Calculations on an As_Si-Fᵢ pair in diamond cubic Si (trigonal C_3v center, charge q = 0) with PBEsol at r2SCAN's lattice yield a defect bond length d_F-Si in the 64-site supercell of 1.798 Å.